Simulation summary

Task: estimate the PBE0-D3(BJ)//ωB97X-D3(BJ) result for the product complex of the gas-phase protolysis Ti(N(CH3)2)4 + CH3OH → Ti(N(CH3)2)3(CH3O) + HN(CH3)2 (singlet) (remark: not checked against measurements).
Answer: enthalpy at 298 K with respect to the infinitely separated reactants -93.4 kJ/mol

Task: estimate the PW6B95-D3(BJ)//ωB97X-D3(BJ) (ωB97X-V for some structures) result for the complex of RuHF4 with AlH2F formed when RuF5 and AlH3 exchange ligands in the gas phase (quartet) (remark: not checked against measurements; a structure keeps a stray imaginary mode).
Answer: enthalpy at 298 K with respect to the infinitely separated reactants -444.9 kJ/mol

Task: estimate the PW6B95-D3(BJ)//ωB97X-D3(BJ) result for the complex of Zn(C2H5)Cl with Al(C2H5)2Cl formed when ZnCl2 and Al(C2H5)3 exchange ligands in the gas phase (singlet) (remark: not checked against measurements).
Answer: enthalpy at 298 K with respect to the infinitely separated reactants -166.1 kJ/mol

Task: estimate the PBE0-D3(BJ)//ωB97X-D3(BJ) result for an intermediate in the gas-phase ligand metathesis TiF4 + AlCl3 → TiClF3 + AlCl2F (singlet, with both the old and the new bonds) (remark: not checked against measurements).
Answer: enthalpy at 298 K with respect to the infinitely separated reactants -73.8 kJ/mol

Q: What does r2SCAN-D4//ωB97X-D3(BJ) give for the pre-reaction complex for the gas-phase abstraction reaction PtCl2(CO)2 + SiH3 → PtCl(CO)2 + SiH3Cl (doublet) (remark: not checked against measurements; strong spin-orbit coupling is left out)?
A: The enthalpy at 298 K with respect to the infinitely separated reactants is -52.2 kJ/mol.

Q: What does PBE0-D3(BJ)//ωB97X-D3(BJ) give for the complex of IrHF5 with SiHCl2F formed when IrF6 and SiH2Cl2 exchange ligands in the gas phase (quartet) (remark: not checked against measurements; strong spin-orbit coupling is left out)?
A: The enthalpy at 298 K with respect to the infinitely separated reactants is -155.9 kJ/mol.

Task: estimate the ωB97M-V//ωB97X-D3(BJ) result for an intermediate of the gas-phase reaction Hf(N(CH3)2)4 + cyclo[NHSiH2NHSiH2] → Hf(NHSiH2NHSiH2N(CH3)2)(N(CH3)2)3 (singlet, with both the old and the new bonds; second reactant: a molecular model of a silazane ring of two Si; surface modeled: silicon nitride) (remark: not checked against measurements; a structure keeps a stray imaginary mode).
Answer: enthalpy at 298 K with respect to the infinitely separated reactants -80.4 kJ/mol

Task: estimate the ωB97M-V//ωB97X-D3(BJ) result for the post-reactive complex for InCl3 + Si2H6 → In(SiH3)Cl2 + SiH3Cl (silylation, gas phase) (singlet) (remark: not checked against measurements).
Answer: enthalpy at 298 K with respect to the infinitely separated reactants -74.2 kJ/mol